DFT results

| Compound | Case | Method | Remark | Result |
|---|---|---|---|---|
| thermal ALD Ir on Ir(111), pulse sequence IrCl(CO)3 → HI → H2 | doses: 10 Pa for 2 s then 100 Pa for 10 s then 100 Pa for 10 s, with 5 s purges | a mean-field microkinetic model on r2SCAN+rVV10//rev-vdW-DF2 (worse than guessing on published processes) | this model missed its lab check; the model has no sink for the precursor's carbon, so any that stays limits growth; unlimited, CVD-like growth from an endless supply of gas | net per-cycle Ir growth at 400 °C 200 atoms/nm² |
| thermal ALD of IrSi on Si-terminated IrSi(011) (axes b < a < c) from Ir(acac)3, then SiH3Cl | doses: 10 Pa for 2 s then 100 Pa for 10 s, with 5 s purges, acac: acetylacetonate | a mean-field microkinetic model on RPBE//rev-vdW-DF2 (worse than guessing on published processes) | this model missed its lab check; growth from the precursor alone may be false; the model has no sink for the precursor's carbon, so any that stays limits growth; some by-products' volatility is assumed; no growth of IrSi; that may be false, as this functional puts deposition too far uphill; not yet steady | net per-cycle Ir growth at 100 °C 0.00 atoms/nm²; net per-cycle Si growth at 100 °C 0.00 atoms/nm²; net per-cycle Ir growth at 200 °C 0.00 atoms/nm²; net per-cycle Si growth at 200 °C 0.010 atoms/nm² |